First-principles data

AcRuO3 [#221] was studied in r2SCAN, where its shear modulus equals 59 GPa and its Young's modulus equals 161 GPa.

Within r2SCAN+rVV10, Na4PdPtTe4 [#26] is found to have a shear modulus of 11 GPa and a Young's modulus of 28 GPa.